crystal, symmetry, theory, result
AuMg4Pt, No. 123, r2SCAN, lightness (L*) 89; CIELAB a* 2; colour coordinate b* -2; C* 2
As2Cu3KO10, No. 12, r2SCAN, shear modulus 18.9 GPa; Young's modulus 50.6 GPa; Poisson's ratio 0.33; mass per unit volume 4.25 g/cm³; bulk modulus (K) 47.4 GPa; universal elastic anisotropy index 5.6